Calculated properties

| crystal | space group | system | theory | remark | result |
|---|---|---|---|---|---|
| c-In2O3 | - | interstitial C (C_i), charge state +4, free-carrier scattering neglected, defect concentration 1 × 10²⁰ cm⁻³ | HSE06 (partly with r2SCAN force constants) + T-matrix and Boltzmann transport | the same calculation in r2SCAN missed its lab check on dopants that give free carriers; the defect's scattering is probably a little low | reduction of the lattice thermal conductivity at 300 K 36 %; added thermal resistivity at 300 K 43 m K/kW |
| chlorine-passivated Si(100)-2×1 surface with a single Cl on every dimer atom | - | F atom (in F5Ta; bonded to Ta, and to Si of the surface) of reacted TaF5 (turned into ClF5Ta (with Cl from the slab, on Si)), at a coverage of 0.85/nm² | r2SCAN+rVV10 | other products may be lower | bond length F-Ta 2.31 Å; bond length F-Si (to the surface) 1.67 Å; height above the adsorbate-free surface's top heavy atom -0.5 Å |
| amorphous InGaZnO4 with a low mass density of 4.75 g cm⁻³ | - | Ga atom (with a share of the trapped electrons; neighbours O at 1.85, 1.97, 2.06 and 2.27 Å; nearest metal Zn at 2.74 Å; 1.43 Å from the defect) at an O vacancy (charge 0; the missing O was bonded to 2 In and 1 Ga; nearest metals Ga at 1.4 Å, In at 2.0 Å, In at 2.0 Å, Ga at 3.1 Å and Zn at 3.1 Å) | r2SCAN ΔSCF | not checked against measurements; a learned potential made the glass | core-level Ga 2p binding-energy shift (relative to its element's mean in the defect-free film) -0.75 eV |
| LiRh3 | Imm2 | orientation-averaged, single crystal, diffuse surface scattering (p = 0) | r2SCAN + a Boltzmann size-effect model | not checked against measurements; its bulk resistivity comes from a calculation that missed its lab check | thin-film resistivity at 295 K (5 nm thick) 20.4 μΩ cm; thin-film resistivity at 295 K (10 nm thick) 16.5 μΩ cm; thin-film resistivity at 295 K (20 nm thick) 14.5 μΩ cm; thin-film resistivity at 295 K (50 nm thick) 13.4 μΩ cm |